Computed values

transition-state theory on r2SCAN+rVV10 (no better than guessing on published processes) run on bare W(110) versus amorphous Si3N4 with 4.3 NH2 and 4.3 NH per nm², initial uptake of Mo(CO)6 after the inhibitor 2,2,6,6-tetramethyl-3,5-heptanedione (enol) (100 Pa; a full layer wherever it stays), precursor at 10 Pa (remark: this method missed its lab check on sticking probabilities; first steps on ideal surfaces, not a film's selectivity; one patch of a glass that a learned potential made; the slab has a lower form; this approach missed its lab check on selectivity; uptake on W(110) is rough) finished: base-10 logarithm of the uptake rate on W(110) relative to Si3N4 at 150 °C = -1.0, base-10 logarithm of the uptake rate on W(110) relative to Si3N4 at 250 °C = -1.2, base-10 logarithm of the uptake rate on W(110) relative to Si3N4 at 350 °C = -1.3